Simulation summary

* TaW7 in No. 229: r2SCAN volume per atom 16.1 Å³ per atom
* Ag2HgSSe3Si in No. 8: r2SCAN+rVV10 net spin moment 0.00 μB per atom
* Na3Nb2O6Ta in No. 187: r2SCAN volume per atom 10.9 Å³ per atom
* Mg2Ni4SnSb in P4/mmm: PBEsol density 7.70 g/cm^3, ΔE vs. competing phases 47 meV atom⁻¹, density of states at the Fermi level 0.45 per eV per atom
* Mg3S4V in No. 166: Boltzmann equation in r2SCAN+rVV10 fractional contribution of intermode tunnelling to κ_ph at room temperature from the phonon Boltzmann equation in r2SCAN 4.00 %, mean ratio of phonon line width to phonon frequency at room temperature (DFT-BTE, r2SCAN) 1.10 %
* B3Ga3O13Zn4 in No. 218, (110) slab: r2SCAN surface energy per unit area 1.40 J/m^2
* As4Os in No. 14, carriers: electrons: HSE06 HSE06 minimum same-k energy spacing from the lowest conduction band to the next near the conduction band minimum (up to 5 eV) 1.07 eV
* CdO2Sr in No. 62: r2SCAN K_0 105 GPa
* Cs2Te2 in Pbam: r2SCAN+rVV10 enthalpy of formation -1.10 eV atom⁻¹
* vanadium dioxide in No. 14: r2SCAN enthalpy of formation -2.61 eV atom⁻¹ [lab value: formation enthalpy -717.6 kJ/mol (298.15 K)]
* Ge2MgO9Ti2 in No. 15, temperature: 300: HSE06 HSE06 κ_ph(300 K) along the crystallographic c axis from the Peierls–Boltzmann equation 7.98 W m⁻¹ K⁻¹
* CoNaO4Pt in No. 74: r2SCAN K_0 155 GPa